How well do first-principles methods describe KTbO2 (R-3m)?

Density. Experiment gives 5.84 g/cm³ (α-NaFeO2 type, X-ray density) and 5.79 g/cm³ (α-NaFeO2 type, powder, directly measured, not X-ray density). Calculations give 5.89 g/cm³ with DFT-r2SCAN, 5.91 g/cm³ with r²SCANh and 5.86 g/cm³ with DFT-HSE06.